With DFT (PBEsol), we obtain for Ag2CuTaTe4 (space group P-42m) a lowest optical phonon at the zone centre (negative if imaginary) of 41.17 cm⁻¹, a mean electronic relative permittivity of 8.303, a mean lattice thermal conductivity at 300 K of 3.111 W/(m K), a lattice thermal conductivity across the c axis at 300 K of 2.858 W/(m K), a lattice thermal conductivity along the c axis at 300 K of 3.616 W/(m K) and a mean lattice thermal conductivity at 300 K with a single isotope of each element of 3.129 W/(m K).
Calculations on Al6N5As (space group P31m) with SevenNet-0+D3(BJ) (machine-learned potential) yield a shear modulus (Hill average) of 66.75 GPa, a Young's modulus (Hill average) of 176.8 GPa, an elastic constant C11 of 258.1 GPa, an elastic constant C12 of 133.9 GPa, an elastic constant C13 of 104.3 GPa and an elastic constant C33 of 308.4 GPa.
Calculations on In2MnMgF6 (space group Fm-3m) with DFT (r2SCAN) yield a largest spin moment on one atom of 4.452 μB.
Calculations on ordered Lu2Si0.5Ge1.5O7 (space group R-3m) with r²SCAN+D3(BJ) yield a mean electronic relative permittivity of 4.022, a long-wavelength refractive index (mean over directions) of 2.006 and a birefringence (extraordinary less ordinary index) of 0.016.
Calculations on B4P2AsSb (space group Amm2) (at 5 gigapascals) with DFT (r2SCAN) yield a lowest optical phonon at the zone centre (negative if imaginary) of 118.9 cm⁻¹, a mean lattice thermal conductivity at 300 K of 225.4 W/(m K) and a mean lattice thermal conductivity at 300 K with a single isotope of each element of 268.4 W/(m K).
With DFT (PBEsol), we obtain for MnCo5Pd2 (space group I4/mmm) a transverse speed of sound in a polycrystal of 3.184 km/s and an elastic Debye temperature of 463.6 K.
Calculations on Ru3WO8 (space group Immm) with r²SCAN+D3(BJ) (remark: doubtful: the cell and its end members may not have kept one structure) yield an energy of mixing from RuO2 and WO2 in the P42/mnm structure of -78.21 meV/atom.
With vdW-DF2, we obtain for BeTe (space group P4_2/mnm) (at 4 gigapascals) a computed smallest direct gap of 2.292 eV. As measured, BeTe (F-43m) at ambient pressure has a smallest direct gap of 4.1 eV (298 K).
With DFT (r2SCAN), we obtain for GaAl2BP4 (space group Pmm2) (at 4.5 gigapascals) a lattice constant a of 3.614 Å, a lattice constant b of 7.305 Å, a lattice constant c of 5.241 Å, a density of 3.101 g/cm³, a mean distance to the nearest neighbour of 2.154 Å and a shortest distance from P to its first shell of neighbours of 1.984 Å.
Calculations on NbIrSi (space group F-43m) (at the lattice parameters of NbIrGe) with hybrid DFT (HSE06) yield a computed smallest direct gap of 1.779 eV.
Calculations on La2RuTe (space group R-3m) with PET-OMat-S (machine-learned potential) yield an elastic constant C44 of 31.66 GPa, a Poisson's ratio (Hill average) of 0.319, a longitudinal speed of sound in a polycrystal of 3.611 km/s, a transverse speed of sound in a polycrystal of 1.861 km/s and an elastic Debye temperature of 199.3 K.
With AM05, we obtain for La3SnO (space group Pm-3m) a Poisson's ratio (Hill average) of 0.280, a longitudinal speed of sound in a polycrystal of 4.174 km/s, a transverse speed of sound in a polycrystal of 2.308 km/s and an elastic Debye temperature of 262.2 K.